First-principles data

r²SCAN+rVV10 predicts that one HF molecule in amorphous Si4O5N2 network (site of lowest insertion energy in one supercell, nearest atom of the unperturbed glass 2.47 Å from its center, tightest contact H–O 1.61 Å, thermal motion neglected) (remark: a learned potential made the glass; for the intact gas, which may also react with the glass) has a highest harmonic frequency of the guest (host atoms fixed) of 3430 cm^-1, a harmonic vibrational frequency of the guest's 2nd highest mode with the glass atoms frozen of 820 cm^-1, a guest harm. vib. freq. (3rd highest, glass fixed) of 660 cm^-1, a guest harm. vib. freq. (4th highest, glass fixed) of 240 cm^-1, a guest harm. vib. freq. (5th highest, glass fixed) of 100 cm^-1 and a guest harm. vib. freq. (6th highest, glass fixed) of 60 cm^-1.
r²SCAN+rVV10 predicts that one Ar atom in amorphous sp²-bonded BN (at one cell's lowest site, centred 3.17 Å from the nearest atom of the undisturbed glass, closest contact Ar to B 3.17 Å, at rest) (remark: the glass is a bond-switching model) has a highest harmonic frequency of the guest (host atoms fixed) of 80 cm^-1, a harmonic vibrational frequency of the guest's 2nd highest mode with the glass atoms frozen of 50 cm^-1 and a guest harm. vib. freq. (3rd highest, glass fixed) of 40 cm^-1.
r²SCAN+rVV10 gives one H2O molecule in amorphous Ta3N5 network (site of lowest insertion energy in one supercell, nearest atom of the unperturbed glass 2.05 Å from its center, tightest contact H–N 1.62 Å, thermal motion neglected) (remark: a learned potential made the glass; bonds of the glass change; for the intact gas, which may also react with the glass) a guest harm. vib. freq. (7th highest, glass fixed) of 470 cm^-1, a guest harm. vib. freq. (8th highest, glass fixed) of 310 cm^-1 and a guest harm. vib. freq. (9th highest, glass fixed) of 290 cm^-1.
r²SCAN+rVV10 predicts that one CO2 molecule in a-SiO2 with OH:Si = 1:6 (Si36O75H6 cell) (lowest-energy interstitial site of one cell, centre 3.02 Å from the nearest pristine host atom, shortest nonbonded contact O···O 2.99 Å, static configuration) (remark: the glass is a bond-switching model) has a highest harmonic frequency of the guest (host atoms fixed) of 2410 cm^-1, a harmonic vibrational frequency of the guest's 2nd highest mode with the glass atoms frozen of 1350 cm^-1, a guest harm. vib. freq. (3rd highest, glass fixed) of 640 cm^-1, a guest harm. vib. freq. (4th highest, glass fixed) of 630 cm^-1, a guest harm. vib. freq. (5th highest, glass fixed) of 110 cm^-1 and a guest harm. vib. freq. (6th highest, glass fixed) of 100 cm^-1.
r²SCAN+rVV10 predicts that one He atom in amorphous Nb2O5 network (site of lowest insertion energy in one supercell, nearest atom of the unperturbed glass 2.65 Å from its center, tightest contact He–O 2.68 Å, thermal motion neglected) (remark: a learned potential made the glass) has a highest harmonic frequency of the guest (host atoms fixed) of 230 cm^-1, a harmonic vibrational frequency of the guest's 2nd highest mode with the glass atoms frozen of 160 cm^-1 and a guest harm. vib. freq. (3rd highest, glass fixed) of 110 cm^-1.
r²SCAN+rVV10 gives one triplet O2 molecule in carbon-doped oxide (SiCOH) with two CH3 for every three Si (amorphous Si27C18O45H54 model) (site of lowest insertion energy in one supercell, nearest atom of the unperturbed glass 2.62 Å from its center, tightest contact O–H 2.61 Å, thermal motion neglected) (remark: the glass is a bond-switching model; the search can miss sites where the gas takes an electron or reacts) a highest harmonic frequency of the guest (host atoms fixed) of 1630 cm^-1, a harmonic vibrational frequency of the guest's 2nd highest mode with the glass atoms frozen of 90 cm^-1, a guest harm. vib. freq. (3rd highest, glass fixed) of 90 cm^-1, a guest harm. vib. freq. (4th highest, glass fixed) of 80 cm^-1, a guest harm. vib. freq. (5th highest, glass fixed) of 60 cm^-1 and a guest harm. vib. freq. (6th highest, glass fixed) of 40 cm^-1.
r²SCAN+rVV10 predicts that one He atom in a-C:H with 36 at.% H (modeled as C96H54) (at the transition state in the bottleneck of one simulation cell, centered 1.68 Å from the nearest atom of the unperturbed glass, shortest contact He···H 1.77 Å) (remark: the glass is a bond-switching model) has a highest harmonic frequency of the guest (host atoms fixed) of 520 cm^-1 and a harmonic vibrational frequency of the guest's 2nd highest mode with the glass atoms frozen of 390 cm^-1.
r²SCAN+rVV10 predicts that one CH4 molecule in organosilicate glass (SiCOH) with CH2 as a quarter of its bridges (modelled as Si32C16O48H32) (at one cell's bottleneck, in a ring of 11 Si, 5 C and 6 O atoms, centred 1.43 Å from the nearest atom of the undisturbed glass, closest contact H to H 1.79 Å, at the transition state) (remark: the glass is a bond-switching model) has a guest harm. vib. freq. (13th highest, glass fixed) of 240 cm^-1 and a guest harm. vib. freq. (14th highest, glass fixed) of 130 cm^-1.
r²SCAN+rVV10 predicts that one HF molecule in organosilica glass (SiCOH) with equimolar CH3 and Si (model composition Si22C22O33H66) (at one cell's lowest site, centred 2.32 Å from the nearest atom of the undisturbed glass, closest contacts H to O 1.62 Å and F to H 2.41 Å, at rest) (remark: the glass is a bond-switching model) has a highest harmonic frequency of the guest (host atoms fixed) of 3380 cm^-1, a harmonic vibrational frequency of the guest's 2nd highest mode with the glass atoms frozen of 830 cm^-1, a guest harm. vib. freq. (3rd highest, glass fixed) of 750 cm^-1, a guest harm. vib. freq. (4th highest, glass fixed) of 200 cm^-1, a guest harm. vib. freq. (5th highest, glass fixed) of 90 cm^-1 and a guest harm. vib. freq. (6th highest, glass fixed) of 60 cm^-1.
r²SCAN+rVV10 gives one Ar atom in BSG dielectric containing four boron atoms per 15 silicon atoms (represented by Si30B8O72) (at one cell's bottleneck, in a ring of 7 Si, 3 B and 10 O atoms, centred 2.34 Å from the nearest atom of the undisturbed glass, closest contact Ar to B 2.71 Å, at the transition state) (remark: the glass is a bond-switching model) a highest harmonic frequency of the guest (host atoms fixed) of 210 cm^-1 and a harmonic vibrational frequency of the guest's 2nd highest mode with the glass atoms frozen of 70 cm^-1.
r²SCAN+rVV10 gives one H2 molecule in Si36N22C28H54 model of a-SiCN:H at 39 at% H (lowest-energy interstitial site of one cell, centre 2.59 Å from the nearest pristine host atom, shortest nonbonded contact H···H 2.61 Å, static configuration) (remark: the glass is a bond-switching model) a highest harmonic frequency of the guest (host atoms fixed) of 4310 cm^-1, a harmonic vibrational frequency of the guest's 2nd highest mode with the glass atoms frozen of 330 cm^-1, a guest harm. vib. freq. (3rd highest, glass fixed) of 270 cm^-1, a guest harm. vib. freq. (4th highest, glass fixed) of 190 cm^-1, a guest harm. vib. freq. (5th highest, glass fixed) of 140 cm^-1 and a guest harm. vib. freq. (6th highest, glass fixed) of 140 cm^-1.
r²SCAN+rVV10 gives one NH3 molecule in H12Si108 model of a-Si:H with 10% H (site of lowest insertion energy in one supercell, nearest atom of the unperturbed glass 2.37 Å from its center, tightest contact N–Si 2.13 Å, thermal motion neglected) (remark: a learned potential made the glass) a guest harm. vib. freq. (7th highest, glass fixed) of 620 cm^-1, a guest harm. vib. freq. (8th highest, glass fixed) of 600 cm^-1, a guest harm. vib. freq. (9th highest, glass fixed) of 290 cm^-1, a guest harm. vib. freq. (10th highest, glass fixed) of 260 cm^-1, a guest harm. vib. freq. (11th highest, glass fixed) of 210 cm^-1 and a guest harm. vib. freq. (12th highest, glass fixed) of 150 cm^-1.
r²SCAN+rVV10 gives one H2 molecule in amorphous TiO2 network (at the TS, bottleneck of one cell, ring = 5 Ti + 5 O, d(bottleneck center–nearest atom) = 1.67 Å in the unperturbed host, guest–host d_min = 2.03 Å for H···O) (remark: a learned potential made the glass; for the intact gas, which may also react with the glass) a highest harmonic frequency of the guest (host atoms fixed) of 4430 cm^-1, a harmonic vibrational frequency of the guest's 2nd highest mode with the glass atoms frozen of 990 cm^-1, a guest harm. vib. freq. (3rd highest, glass fixed) of 690 cm^-1, a guest harm. vib. freq. (4th highest, glass fixed) of 610 cm^-1 and a guest harm. vib. freq. (5th highest, glass fixed) of 540 cm^-1.
r²SCAN+rVV10 gives one HF molecule in Si30C10O55H30 supercell representing OSG (SiCOH) with 1 terminal methyl per 3 Si (site of lowest insertion energy in one supercell, nearest atom of the unperturbed glass 2.45 Å from its center, tightest contact H–O 1.64 Å, thermal motion neglected) (remark: the glass is a bond-switching model) a highest harmonic frequency of the guest (host atoms fixed) of 3500 cm^-1, a harmonic vibrational frequency of the guest's 2nd highest mode with the glass atoms frozen of 790 cm^-1, a guest harm. vib. freq. (3rd highest, glass fixed) of 680 cm^-1, a guest harm. vib. freq. (4th highest, glass fixed) of 210 cm^-1, a guest harm. vib. freq. (5th highest, glass fixed) of 90 cm^-1 and a guest harm. vib. freq. (6th highest, glass fixed) of 50 cm^-1.
r²SCAN+rVV10 gives one CO2 molecule in amorphous SiOCN network in which 11% of the atoms are hydrogen (simulation cell Si40O40N18C10H14) (site of lowest insertion energy in one supercell, nearest atom of the unperturbed glass 2.85 Å from its center, tightest contact O–H 2.18 Å, thermal motion neglected) (remark: the glass is a bond-switching model; for the intact gas, which may also react with the glass) a highest harmonic frequency of the guest (host atoms fixed) of 2410 cm^-1, a harmonic vibrational frequency of the guest's 2nd highest mode with the glass atoms frozen of 1360 cm^-1, a guest harm. vib. freq. (3rd highest, glass fixed) of 630 cm^-1, a guest harm. vib. freq. (4th highest, glass fixed) of 620 cm^-1, a guest harm. vib. freq. (5th highest, glass fixed) of 150 cm^-1 and a guest harm. vib. freq. (6th highest, glass fixed) of 110 cm^-1.
r²SCAN+rVV10 predicts that one CO molecule in a-SiN:H with 20 at.% H (Si44N62H26 model) (at the transition state in the bottleneck of one simulation cell, centered 1.66 Å from the nearest atom of the unperturbed glass, shortest contact C···H 2.24 Å) (remark: the glass is a bond-switching model; bonds of the glass change; for the intact gas, which may also react with the glass; the gas reacts beyond the saddle) has a highest harmonic frequency of the guest (host atoms fixed) of 1980 cm^-1, a harmonic vibrational frequency of the guest's 2nd highest mode with the glass atoms frozen of 460 cm^-1, a guest harm. vib. freq. (3rd highest, glass fixed) of 360 cm^-1, a guest harm. vib. freq. (4th highest, glass fixed) of 280 cm^-1 and a guest harm. vib. freq. (5th highest, glass fixed) of 180 cm^-1.
r²SCAN+rVV10 gives one NH3 molecule in H-free a-SiO_xC_y with 9 at.% C (cell composition Si42C10O64) (site of lowest insertion energy in one supercell, nearest atom of the unperturbed glass 2.42 Å from its center, tightest contact N–Si 2.03 Å, thermal motion neglected) (remark: the glass is a bond-switching model; for the intact gas, which may also react with the glass) a guest harm. vib. freq. (7th highest, glass fixed) of 760 cm^-1, a guest harm. vib. freq. (8th highest, glass fixed) of 730 cm^-1, a guest harm. vib. freq. (9th highest, glass fixed) of 360 cm^-1, a guest harm. vib. freq. (10th highest, glass fixed) of 250 cm^-1, a guest harm. vib. freq. (11th highest, glass fixed) of 210 cm^-1 and a guest harm. vib. freq. (12th highest, glass fixed) of 170 cm^-1.
r²SCAN+rVV10 predicts that one CH4 molecule in hydrogenated amorphous silicon carbide (SiC:H) with 42% H (modelled as Si40C44H60) (at one cell's lowest site, centred 2.69 Å from the nearest atom of the undisturbed glass, closest contact H to H 2.19 Å, at rest) (remark: the glass is a bond-switching model) has a highest harmonic frequency of the guest (host atoms fixed) of 3120 cm^-1, a harmonic vibrational frequency of the guest's 2nd highest mode with the glass atoms frozen of 3120 cm^-1, a guest harm. vib. freq. (3rd highest, glass fixed) of 3110 cm^-1, a guest harm. vib. freq. (4th highest, glass fixed) of 2990 cm^-1, a guest harm. vib. freq. (5th highest, glass fixed) of 1540 cm^-1 and a guest harm. vib. freq. (6th highest, glass fixed) of 1530 cm^-1.
r²SCAN+rVV10 gives one CH4 molecule in phosphorus-doped oxide (PSG) with 1 P per 8 Si (Si32P4O74 cell) (TS geometry, bottleneck site of one supercell, within a ring formed by 9 Si, 1 P and 10 O atoms, centred 2.23 Å from the closest atom of the undistorted network, shortest contact H···O = 2.01 Å) (remark: the glass is a bond-switching model) a guest harm. vib. freq. (7th highest, glass fixed) of 1370 cm^-1, a guest harm. vib. freq. (8th highest, glass fixed) of 1330 cm^-1, a guest harm. vib. freq. (9th highest, glass fixed) of 1330 cm^-1, a guest harm. vib. freq. (10th highest, glass fixed) of 510 cm^-1, a guest harm. vib. freq. (11th highest, glass fixed) of 480 cm^-1 and a guest harm. vib. freq. (12th highest, glass fixed) of 390 cm^-1.
r²SCAN+rVV10 predicts that one Cl2 molecule in densified a-SiO2 (site of lowest insertion energy in one supercell, nearest atom of the unperturbed glass 2.75 Å from its center, tightest contact Cl–O 2.80 Å, thermal motion neglected) (remark: the glass is a bond-switching model; for the intact gas, which may also react with the glass) has a highest harmonic frequency of the guest (host atoms fixed) of 550 cm^-1, a harmonic vibrational frequency of the guest's 2nd highest mode with the glass atoms frozen of 190 cm^-1, a guest harm. vib. freq. (3rd highest, glass fixed) of 140 cm^-1, a guest harm. vib. freq. (4th highest, glass fixed) of 110 cm^-1, a guest harm. vib. freq. (5th highest, glass fixed) of 80 cm^-1 and a guest harm. vib. freq. (6th highest, glass fixed) of 70 cm^-1.
r²SCAN+rVV10 predicts that one N2 molecule in amorphous Al2SiO5 network (at one cell's bottleneck, in a ring of 2 Al, 3 Si and 5 O atoms, centred 1.59 Å from the nearest atom of the undisturbed glass, closest contact N to Al 2.05 Å, at the transition state) (remark: a learned potential made the glass) has a highest harmonic frequency of the guest (host atoms fixed) of 2340 cm^-1, a harmonic vibrational frequency of the guest's 2nd highest mode with the glass atoms frozen of 450 cm^-1, a guest harm. vib. freq. (3rd highest, glass fixed) of 390 cm^-1, a guest harm. vib. freq. (4th highest, glass fixed) of 380 cm^-1 and a guest harm. vib. freq. (5th highest, glass fixed) of 280 cm^-1.
r²SCAN+rVV10 predicts that one H2 molecule in amorphous TiSi2O6 network (TS geometry, bottleneck site of one supercell, within a ring formed by 3 Ti, 4 Si and 7 O atoms, centred 2.05 Å from the closest atom of the undistorted network, shortest contact H···O = 2.15 Å) (remark: a learned potential made the glass) has a highest harmonic frequency of the guest (host atoms fixed) of 4420 cm^-1, a harmonic vibrational frequency of the guest's 2nd highest mode with the glass atoms frozen of 710 cm^-1, a guest harm. vib. freq. (3rd highest, glass fixed) of 480 cm^-1, a guest harm. vib. freq. (4th highest, glass fixed) of 350 cm^-1 and a guest harm. vib. freq. (5th highest, glass fixed) of 250 cm^-1.
r²SCAN+rVV10 gives one Ar atom in amorphous AlN network (site of lowest insertion energy in one supercell, nearest atom of the unperturbed glass 2.19 Å from its center, tightest contact Ar–N 2.46 Å, thermal motion neglected) (remark: a learned potential made the glass) a highest harmonic frequency of the guest (host atoms fixed) of 330 cm^-1, a harmonic vibrational frequency of the guest's 2nd highest mode with the glass atoms frozen of 200 cm^-1 and a guest harm. vib. freq. (3rd highest, glass fixed) of 170 cm^-1.
r²SCAN+rVV10 predicts that one He atom in amorphous InGaZnO4 network (site of lowest insertion energy in one supercell, nearest atom of the unperturbed glass 1.35 Å from its center, tightest contact He–O 2.55 Å, thermal motion neglected) (remark: a learned potential made the glass; bonds of the glass change) has a highest harmonic frequency of the guest (host atoms fixed) of 350 cm^-1, a harmonic vibrational frequency of the guest's 2nd highest mode with the glass atoms frozen of 310 cm^-1 and a guest harm. vib. freq. (3rd highest, glass fixed) of 140 cm^-1.